{"formula": "Al(CH3)2Cl2(ads) → Al(CH3)Cl2(ads) + CH3(ads) on mixed-terminated (Al/Co) CoAl(110)", "xc": "RPBE//rev-vdW-DF2", "remark": "a bond is so stretched that an adsorbate may be little more than its pieces; a pose with a barely broken bond is lower; the barrier may be too low, as DFT didn't follow the whole path; no saddle, as the path falls straight to the products", "barrier along the proposed path, relative to the adsorbed reactant [eV]": 0.30}
{"formula": "zinc-blende BN", "case": "interstitial oxygen atom (O_{i}), charge +1, 1 unpaired electron, no free-carrier scattering, 1e20 defects/cm³", "xc": "r2SCAN + T-matrix and Boltzmann transport", "remark": "this method missed its lab check on dopants that give free carriers; the defect's scattering is probably a little low; leaves out scattering by the defect's spin or reorientation", "mean phonon relaxation rate due to defect scattering at 3 THz [ns⁻¹]": 0.13, "mean phonon relaxation rate due to defect scattering at 4 THz [ns⁻¹]": 0.43, "mean phonon relaxation rate due to defect scattering at 6 THz [ns⁻¹]": 2.8, "mean phonon relaxation rate due to defect scattering at 8 THz [ns⁻¹]": 15, "mean phonon relaxation rate due to defect scattering at 12 THz [ns⁻¹]": 130, "mean phonon relaxation rate due to defect scattering at 16 THz [ns⁻¹]": 120}
{"formula": "a-Si3N4 with 4.3 NH2/nm² and 4.3 NH/nm²", "case": "(1-ethyl-1,4-cyclohexadiene)(ethylbenzene)ruthenium adsorbed on a full inhibitor layer of acetylacetone (enol) (bound by Hacac + NH2* → C5H7O2* + NH3; 3.4 per nm²), less one molecule per cell,, 1.16 nm² cell, gas at 10 Pa", "xc": "transition-state theory on optB88-vdW//r2SCAN+rVV10", "remark": "not checked against measurements; one patch of a glass that a learned potential made; the slab has a lower form; with estimated vibrations", "log10(θ) at adsorption-desorption equilibrium for the intact molecule, 250 °C, reactions ignored": -5.2}
{"formula": "flake-C10 adsorbed on Ir(211)", "case": "flake-C10: two fused rings of six bare carbon atoms", "xc": "r2SCAN+rVV10//rev-vdW-DF2", "remark": "the same calculation in rev-vdW-DF2 missed its lab check", "formation energy referenced to gas-phase CH4 and H2 [eV]": 17.20}
{"formula": "clean Ru(0001)", "case": "reaction HfCl4 → HfCl3* + Cl* at a full inhibitor layer of benzaldehyde (bound by benzaldehyde → C7H5O* + ½ H2; 2.5 per nm²), less one molecule per cell,, 1.57 nm² cell, gas at 10 Pa", "xc": "transition-state theory on r2SCAN+rVV10", "remark": "not checked against measurements; an unconfirmed saddle; other bonds change too; the inhibitors move aside, over an unknown barrier; with estimated vibrations", "log10 of the reverse rate constant in s⁻¹ at 250 °C": 2.0}
{"formula": "AlBr* + H* → HBr* + Al* on Al3Ta(110) (Al termination)", "xc": "rev-vdW-DF2", "remark": "this method missed its lab check; the surface itself rearranges; only an estimate, as no saddle converged", "activation barrier from reactants adsorbed at infinite separation [eV]": 1.11}
{"formula": "4H-SiC", "case": "complex formed by an interstitial hydrogen atom and a carbon interstitial (H_{i}–C_{i}), 4H polytype, charge 0, spin 1/2, about Cs symmetry, nucleus: H with 1 C at 1.09 Å, part of the defect, 2.04 Å from the atom with the most spin", "xc": "DD-PBE0 on HSE06 geometries", "A_iso(¹H) [MHz]": -5.95, "¹H dipolar hyperfine coupling T (A∥ = a_iso + 2T) [MHz]": 3.51, "site spin magnetisation (Voronoi-cell integration) [electrons]": 0.005}
{"formula": "Al(CH3CH(CH2)CH3)3* + TiF4* → Al(CH3CH(CH2)CH3)3F* + TiF3* on the Al-terminated γ-TiAl(110) surface", "xc": "harmonic transition-state theory on rev-vdW-DF2", "remark": "this method missed its lab check on barriers; a lower path, on which other bonds change too, may exist; a much lower path may exist; further bonds break past the saddle", "log10 of the forward rate constant in s⁻¹ at 200 °C, per site at unit coverages": -8.3, "log10 of the forward rate constant in s⁻¹ at 300 °C, per site at unit coverages": -4.3, "log10 of the forward rate constant in s⁻¹ at 400 °C, per site at unit coverages": -1.5, "lg(k_rev/s⁻¹) at 300 °C, site-normalised, unit coverages": -3.8}
{"formula": "sphalerite-structure GaN:Er (33.3 at.% of cations)", "case": "stress-free, one quasi-random Ga32Er16N48 cell", "xc": "LDA", "remark": "not checked against measurements", "relative energy with respect to the wurtzite phase [meV per formula unit]": 64.0}
{"formula": "CaCo2Si2", "sg": "I4/mmm", "case": "r2SCAN structure", "xc": "HSE06", "ballistic conductance per unit area across the (001) plane [×10¹⁵ S/m²]": 0.552, "ballistic conductance per unit area across the (100) plane [×10¹⁵ S/m²]": 0.409, "ballistic conductance per unit area across the (110) plane [×10¹⁵ S/m²]": 0.400, "ballistic conductance per unit area across the (101) plane [×10¹⁵ S/m²]": 0.440, "ballistic conductance per unit area across the (111) plane [×10¹⁵ S/m²]": 0.411}
{"formula": "H at an interstitial site near the interface between (1-100)-oriented 4H-SiC and its SiO2 overlayer", "case": "0.1 Å into the 4H-SiC from interface 1, bonded to 1 O at charge +1, bonded to 1 O at charge -1, Fermi level at the VBM of 4H-SiC, against H2 molecules", "xc": "HSE06", "remark": "one site in one model; its depth differs with its charge; not checked against measurements", "E^f (q = +1) [eV]": -1.12}
{"formula": "the reaction Mo(N(CH3)2)4(g) + 0.3429 CH3CH2I(g) + 4/5 H2(g) → Mo(s) + 24/7 HN(CH3)2(g) + 0.3429 CH2CHI(g) + 2/7 C2H6(g) + 4/7 HCN(g)", "xc": "optB88-vdW//rev-vdW-DF2", "remark": "this method missed its lab check, putting depositions too far uphill", "ΔE_rxn (electronic) [eV]": 0.14, "ΔG_rxn (200 °C, each gas at 1 bar) [eV]": -1.73, "ΔG_rxn (300 °C, each gas at 1 bar) [eV]": -2.13, "ΔG_rxn (400 °C, each gas at 1 bar) [eV]": -2.52}
{"formula": "(111) face of silicon whose topmost atoms each carry a single hydrogen atom", "case": "O atom (in H2O4Ru; bonded to H and Ru, and to Si of the surface; one of 2 alike) of reacted RuO4 (split into Ru (on Si), 2 × OH (with H from the slab, on Si) and 2 × O (on Si)), coverage 0.87 per nm²", "xc": "PBEsol ΔSCF on r2SCAN+rVV10 geometries", "remark": "not checked against measurements; other products may be lower", "ΔBE(O 1s) vs. O bonded to Ru in RuO4(g) [eV]": -1.86}
{"formula": "single Sn atom adsorbed on a free-standing 1H-MoS2 monolayer containing one substitutional Nb at one Mo site", "case": "at the transition state for passing through", "xc": "r2SCAN+rVV10", "vertical distance from the sheet midplane [angstrom]": 1.15, "Bader charge on the Sn atom [e]": 0.93, "m_Hirshfeld(Sn) [μ_B]": 0.01, "total spin magnetic moment [μ_B]": 1, "shortest Sn-S distance [angstrom]": 2.27, "shortest Sn-Mo distance [angstrom]": 2.50}
{"formula": "wurtzite ZnO", "sg": "P63mc", "case": "interstitial O, charge +1, spin 1/2, about C1 symmetry, nucleus: Zn with 4 O at 1.91 to 2.07 Å, 2.07 Å from the atom with the most spin", "xc": "r2SCAN on HSE06 geometries", "⁶⁷Zn electric quadrupole coupling e²qQ/h [MHz]": 40.0, "site spin magnetisation (Voronoi-cell integration) [electrons]": 0.015}
{"formula": "the 180° domain wall on (31-40) in wurtzite GaN", "case": "an IDB* with a kink every 3½ cells, whose step moves those kinks, at +3% biaxial strain across the polar axis", "xc": "HSE06 on r2SCAN+rVV10 geometries", "remark": "not checked against measurements; small changes of the gap are unreliable", "calculated Eg (of a single domain, on the supercell's k-mesh) [eV]": 2.8, "calculated Eg (with the walls, on the supercell's k-mesh) [eV]": 2.8, "VBM shift relative to a single domain [eV]": 0.04, "CBM shift with respect to the single domain [eV]": 0.01}
{"formula": "Si0.5Ge0.5(100)-(2×1), with one H on each dimer atom", "case": "F atom (in C2H2F3O2; bonded to C; one of 3 alike) of reacted CF3COOH (turned into C2H2F3O2 (with H from the slab, on Si)), coverage 0.82 per nm²", "xc": "r2SCAN ΔSCF on r2SCAN+rVV10 geometries", "remark": "not checked against measurements; one random arrangement of the alloy; other products may be lower", "ΔBE(F 1s) vs. F bonded to C in CF3COOH(g) [eV]": -1.62, "F 1s initial-state shift vs. C-bound F in CF3COOH(g) [eV]": -0.43, "F 1s final-state shift (screening part only) vs. C-bonded F in CF3COOH(g) [eV]": -1.19}
{"formula": "rutile TiO2", "case": "(001) film strained 25% of the way to the lattice of MoO2, space group I212121, the ideal rutile cell's axes a ≤ b, single domain at 0 K and fixed strain", "xc": "PBEsol", "remark": "the same calculation in r2SCAN+rVV10 missed its lab check; its symmetry isn't settled; undoped rutile TiO2 comes out much too soft", "isotropic average of the static dielectric tensor": 256, "static relative permittivity along the film normal": 443, "static dielectric constant along a": 163, "static dielectric tensor component εbb": 163, "static k value in the c direction": 443}
{"formula": "monoclinic HfO2", "sg": "P21/c", "case": "C on O's site next to Ca on Hf's site, charge +2, at a 3-fold site of O, C1 symmetry", "xc": "r2SCAN", "average distance between the defect C atom and 2 neighboring O atoms [angstrom]": 1.313, "net spin magnetic moment [μ_B]": 0}
{"formula": "InGaZnO4 (R3m) with H on 2.78% of the O sites (1.4×10²¹ cm⁻³)", "case": "crystal with Ga and Zn in separate layers, periodic array of neutral dopants, site beside 1 Ga and 3 Zn, at the undoped r2SCAN lattice, site symmetry m, no spin-orbit coupling", "xc": "r2SCAN", "remark": "not checked against measurements", "n/ND": 1}
{"formula": "Cu2O(100) with 5.6 bridging OH per nm² (a model of copper's native oxide)", "case": "reaction O-H* + Ru(PhEt)(Et-chd) → O-Ru(PhEt)(Et-chd·H)* (Ru(PhEt)(Et-chd) = (1-ethyl-1,4-cyclohexadiene)(ethylbenzene)ruthenium), 1.43 nm² cell", "xc": "optB88-vdW//r2SCAN+rVV10", "remark": "not checked against measurements", "ΔE, separated reactants → adsorbed products [eV]": -0.50}
{"formula": "substitutional nitrogen impurity (N_O) in amorphous InGaZnO4", "case": "at an O site originally bonded to Ga at 1.92 Å, Zn at 2.00 Å, Ga at 2.11 Å, In at 2.25 Å", "xc": "r2SCAN", "remark": "a learned potential made the glass; not checked against measurements, and a related check on crystals missed; a single hole may be bound too weakly; one site in one model", "E_CBM - E(+1/0) [eV]": 0.85, "E_CBM - E(0/-1) [eV]": 0.79, "E(+1/0) - E_VBM [eV]": 0.45, "E(0/-1) - E_VBM [eV]": 0.51}
{"formula": "AlN in the flat-layer P6_3/mmc-type hexagonal structure (planarity imposed), with Mg on 12.5% and Mo on 4.17% of cation sites", "case": "stress-free, one quasi-random Al40Mg6Mo2N48 cell", "xc": "LDA", "remark": "not checked against measurements", "unit-cell edge length a [angstrom]": 3.313, "lattice parameter c [angstrom]": 4.159}
{"formula": "O at the Rh(111)‖3C-SiC(111) coincidence interface, SiC being Si-terminated", "case": "one solute atom per 0.75 nm², matched at 4:3 surface cells, rotated by 30°, SiC strained by 0.7% and 0.7%", "xc": "PBEsol", "remark": "the same calculation in r2SCAN missed its lab check; an idealized interface, with no sites tried inside the SiC; the conductor would break within itself first; includes a transfer of charge that parted faces wouldn't have", "Rice-Wang ΔW_sep per solute, solute retained on the cleaved SiC surface (< 0 embrittling) [eV]": -3.57}